DFT results

Crystal; Symmetry; experimental value; Theory; ion-clamped dielectric constant
rock-salt LiCl; Fm-3m; electronic permittivity 2.75 (optical); HSE06+D3; 2.92